HSE06 with spin–orbit coupling run on In2Te3 in I41md, #109, n-type conduction finished: thermoelectric power at 900 K and a carrier density of 1e+18 cm⁻³ = -660 μV/K, thermoelectric power at 900 K and a carrier density of 1e+19 cm⁻³ = -462 μV/K, thermoelectric power at 900 K and a carrier density of 1e+20 cm⁻³ = -268 μV/K, thermoelectric power at 900 K and a carrier density of 1e+21 cm⁻³ = -95 μV/K
r²SCAN with spin–orbit coupling run on BaP4Te2 in Pnma, #62, n-type conduction finished: maximum power factor per unit relaxation time (PF/τ) for Seebeck magnitudes ≥ 100 μV/K at 300 K = 4.1 ×10¹⁰ W/(m K² s)